Compound	Method	Smallest bond length between C of the adsorbate and Ir of the surface [Å]	Smallest bond length between N of the adsorbate and Ir of the surface [Å]	max. C-N bond length (adsorbate) [Å]
CH₃N(CH₂)CH₃* on Ir(111)	rev-vdW-DF2	2.10	2.19	1.51